Calculated properties

[HISS] GaAs, Fe at the Ga position, N↑ − N↓ equivalent to 5 μB at q = 0 and 4 μB at q = -1 (remark: this method missed its lab check): charge-state transition level (0/-1) referenced to the VBM = 0.16 eV, charge-state transition level (0/-1) under the CBM = 1.56 eV [measured: GaAs (F-43m): defect level above the valence band 0.52 eV (for Fe, acceptor, deep), defect level below the conduction band 0.85 eV (for Fe, 218 K, acceptor, substitutional, DLOS)]
[r2SCAN on HSE06 geometries] HfZrO₄ (Pc), complex formed by La at the Zr position and C at the O position, polar orthorhombic phase, Hf and Zr in alternate (001) planes, charge 0, spin 1/2, on the O site with 1 Hf and 2 Zr at a mean 2.11 Å, about C1 symmetry, nucleus: Zr with 7 O at 2.00 to 2.45 Å and 1 C at 2.18 Å, 2.18 Å from the atom with the most spin (remark: the isotropic part lacks core polarization; in a test radical the isotropic part was over 25% off the all-electron value): ⁹¹Zr dipolar hyperfine term T (A∥ = a_iso + 2T) = -4.44 MHz
[ωB97M-V/SMD//B3LYP-D4] the aqueous cleavage of the Ge-Si bond of GeH3-SiH3 (a cluster model of SiGe) by water (helped by NH3), 3 further explicit waters, etchant at 1 mol/L, direct path with no adduct (remark: this method missed its lab check; no saddle was found, so a constrained structure stands in for it): electronic energy of the first transition state relative to the separated reactants (Ge-O forms, Ge-Si breaks and H transfer) = 95.7 kJ/mol
[binary-encounter-Bethe (BEB) theory on G0W0 levels//ωB97X-D3(BJ)] gaseous Ge(OEt)3, name: triethoxogermanium (remark: not checked against measurements): total electron-impact ionization cross section Q_ion(10 eV) = 0.132 Å², total electron-impact ionization cross section Q_ion(12 eV) = 0.767 Å², total electron-impact ionization cross section Q_ion(15 eV) = 3.11 Å², total electron-impact ionization cross section Q_ion(20 eV) = 8.74 Å², total electron-impact ionization cross section Q_ion(30 eV) = 17.3 Å², total electron-impact ionization cross section Q_ion(50 eV) = 24.6 Å²
[PBEsol on HSE06 geometries] monoclinic InGaZnO₄ (P2/m), complex formed by a vacant Ga site and W at the In position, Ga and Zn ordered in rows, charge -1, spin 1/2, on the In site with 6 O at a mean 2.19 Å, about C1 symmetry, nucleus: O with 1 W at 2.00 Å, 1 Ga at 2.09 Å and 2 In at 2.27 to 2.31 Å, 2.0 Å from the atom with the most spin (remark: sensitive to the k-mesh; the sign means little, as η is near 1): nuclear quadrupole coupling constant of ¹⁷O = 1.03 MHz
[HSE06 ΔSCF on r2SCAN geometries] amorphous In-Zn oxide (In:Zn = 5:1), O atom (neighbours In at 2.04 Å (which has 6 O), In at 2.09 Å (6 O), In at 2.09 Å (5 O)), defect-free, quenched sample 5 (remark: not checked against measurements; a learned potential made the glass): ΔBE(O 1s) relative to the O mean in the defect-free film = -0.45 eV
[B3LYP-D4/C-PCM] the aqueous cleavage of the Si-C bond of SiF3-C≡CH (a cluster model of a low-k film, as made or after a plasma) by water, 3 further explicit waters, in pure water, associative path (remark: this method missed its lab check): Gibbs free energy at 25 °C of the upper point relative to the lower point (points taken from the ωB97M-V barrier) = 86.2 kJ mol⁻¹
[DFT-r2SCAN] GaN(0001) with three Cl for every four top Ga atoms, recoil ejection of Ga from the surface, Ga kicked along the outward surface normal, bonded by 3 Ga-N and 2 Ga-Cl bonds, 2.12 Å beneath the topmost atom, 1.05 nm² supercell, T = 0 K: mean gallium-nitrogen bond length to the surface before the kick = 1.96 Å, mean gallium-chlorine bond length to the surface before the kick = 2.63 Å, initial Bader charge of the Ga recoil atom = 1.63 e, average net atomic charge (Bader) per Cl atom bonded to it before the recoil is applied = -0.59 e, average net atomic charge (Bader) per N atom bonded to it before the recoil is applied = -1.57 e
[r2SCAN ΔSCF on r2SCAN+rVV10 geometries] fluorinated w-ZnO(101̄0), 11.9 F nm⁻², surface Zn atom (bonded to O and 2 F, and to O of the adsorbate; 0.9 Å below the adsorbate-free surface's top heavy atom; one of 2 alike) beside reacted acetylacetone (enol) (split into C5H7O2 (on Zn) and H (on O)), surface concentration Γ = 0.75 nm⁻² (remark: its lab check passed, but had no case like this; the surface is metastable, as it has a lower form; its calibration, in a metal, may not carry over; other products may be lower): binding energy Eb of the zinc 2p3/2 level with respect to the vacuum level of the surface without adsorbates (calibrated to one measured line) = 1027.88 eV
[HISS + one-dimensional multiphonon theory with HSE06 coupling] rutile TiO₂, Ga at the Ti position, N↑ − N↓ equivalent to 2 μB at q = +1 and 1 μB at q = 0 (remark: depends on the cell's size; the host also self-traps holes; from an extrapolated curve; such values missed their lab check badly, and real capture can be far faster): direct non-radiative multiphonon capture cross-section for holes at 300 K, defect initially in charge state 0 = 2.4e-15 cm²
[r2SCAN with a full core hole] amorphous Ga-Zn-O with Ga:Zn = 5:1, O atom (neighbours Ga at 1.87 Å (which has 4 O), Ga at 1.89 Å (4 O), Ga at 2.03 Å (5 O), Zn at 2.49 Å (5 O)), defect-free, melt-quenched sample 8, broadened by 1 eV, energy scale aligned to the experimental peak of ZnO (remark: such values missed their lab check; a learned potential made the glass): leading-edge position of the O K-edge XAS at σ_abs = 0.25 Mb = 532.74 eV, absorption-weighted mean photon energy ⟨E⟩ at the O K edge from 528 to 548 eV = 538.88 eV, photon energy of the 1st of 2 absorption maxima at the oxygen K edge = 534.5 eV, energy of the 2nd of 2 peaks in the O K-edge XANES = 538.7 eV
[ωB97M-V with measured sublimation enthalpies and rev-vdW-DF2's formation energy of the solid] deposition of Ti₅Si₄(s) from 5 TiI₄(g), 4 SiCl₄(g) and 18 H₂(g) with release of 16 HCl(g) and 20 HI(g) (remark: this method missed its lab check): change in enthalpy on reaction, ΔH, at 298 K = 20.19 eV
[HSE06 ΔSCF on r2SCAN+rVV10 geometries] α-cristobalite SiO2(101) with 4.9 single silanols per nm², N atom (in C7H17HfN2O2; bonded to 2 C and Hf; one of 2 alike) of the adsorbed product of the step O-Hf(NEtMe)3* + HCOOH → O-Hf(NEtMe)2(O2CH)* + HNEtMe (earlier: Hf(NEtMe)4 binds at O-H and loses NEtMe as HNEtMe), coverage 0.61 per nm² (remark: not checked against measurements; the product may have lower forms): N 1s BE shift with respect to N attached to 2 C and one Hf in gas-phase tetrakis(ethylmethylamino)hafnium = 0.52 eV
[DFT-r2SCAN] ferroelectric orthorhombic HfO₂, complex formed by a H interstitial defect and Ta at the Hf position, charge -3, C1 symmetry, local vibrational mode: the highest of 3: kinetic energy distribution (KED) fraction for the H atom in the defect = 0.99
[r2SCAN-D4//ωB97X-D3(BJ)] encounter complex of the gas-phase O transfer IrCl(CO)₂ + N₂O → IrOCl(CO)₂ + N₂, spin multiplicity 1 (remark: not checked against measurements; strong spin-orbit coupling is left out): 298 K enthalpy referenced to the isolated reactants = -39.3 kJ mol⁻¹
[DFT-PBEsol] cubic RuAl (Pm3̄m), random distribution of Ta on the Al sublattice, c = 2.8/100 per lattice site, or 6% relative to Al sites only: r.m.s. atomic displacement √⟨u²⟩ relative to the lattice sites = 0.02 Å, maximum principal strain across cells, referenced to the volume-matched perfect crystal, with an uncertainty of up to 2 percentage points = 0.2 %